Simulation summary

Calculations on platinum in place of an tantalum atom in amorphous Ta2N (mean over sites) with RPBE on r2SCAN geometries (remark: not checked against measurements; a learned potential made the glass) yield a substitution energy (against bulk Pt and bulk Ta) of 1.05 eV.
Calculations on an O atom (bonded to 3 Ga; 3.99 Å from the defect) at interstitial H (charge +1; as a hydroxyl; nearest metals Ga at 2.2 Å, Zn at 2.4 Å, Zn at 2.5 Å, Zn at 2.6 Å and Ga at 2.7 Å) in amorphous Ga-Zn oxide (Ga:Zn = 1:1) with r2SCAN (remark: such values missed their lab check; a learned potential made the glass) yield a quadrupole coupling C_Q of ¹⁷O of 4.67 MHz and a field-gradient asymmetry η of 0.47.